First-principles data

crystal, symmetry, case, functional, remark, result
ordered Hf₀.₇₅Zr₀.₂₅Se₂, No. 2, -, rev-vdW-DF2, -, electron effective mass m* 0.45 m_0
SnHfS₂Se₂, -, "free-standing 2D crystal, uniaxial Δa/a0 = +0.5%, with a the shortest lattice vector", r²SCAN, doubtful, EA 6.13 eV
Ni₂Bi₂K₂O₇, No. 164, -, PBE+U, -, unit cell dimension a 5.908 Å; length of lattice vector c 8.311 Å
Sr₂NaSiI, No. 99, -1% strain applied along the [001] axis, PET-OMat-S (machine-learned potential), without LO-TO splitting, highest-frequency Γ mode without LO–TO splitting 264 cm^-1
Zr₇As₄O₈, No. 2, -, r²SCAN, -, ΔEf -2.55 eV atom⁻¹
CuAsF₄, No. 166, using the CuSbF₄ cell parameters, TPSS, -, computed band gap 0.73 eV
TiGeSi, Fdd2, +3.6% shear strain between [100] and [001], PET-OMAD-S (machine-learned potential), -, strain energy Es 5.371 meV per atom; shear stress τ 3.301 GPa
Ba3TaHf2O9, P4/mmm, -, SevenNet-l3i5 (machine-learned potential), without LO-TO splitting, highest-frequency Γ mode without LO–TO splitting 625 cm^-1
Hf2TiS3Se3, P3m1, +2.4% biaxial strain in the (0001) plane, PET-OMAD-S+D3(BJ) (machine-learned potential), -, strain energy Es 10.04 meV per atom; average in-plane stress (tensile positive) 3.155 GPa
ordered CaZr₀.₅Ti₀.₅O₃, No. 123, at p = 9 GPa, GGA-PBE, -, computed band gap 1.77 eV
TaW6Mo, R-3m, -, rev-vdW-DF2, -, computed band gap 0.00 eV
NbTa₂TiO₈, No. 12, -, PET-OMat-S (machine-learned potential), -, volume 11.9 Å^3/atom